Simulation summary

freestanding (011)-oriented ZrO$_{2}$ thin film 8 cation layers thick, cut from the ferroelectric orthorhombic Pca2_1 phase, polar axis c, with 3 HCl taken up on each face per 38 Å² cell
functional: one-shot HSE06 on r2SCAN+rVV10 orbitals and geometries
remark: not checked against measurements; includes the effect of the field from its faces' net charge; the bare film is only metastable; it may have no barrier to the lower form; only metastable
integral adsorption energy per HCl, starting from the uncovered film (negative for exothermic uptake): -1.252 eV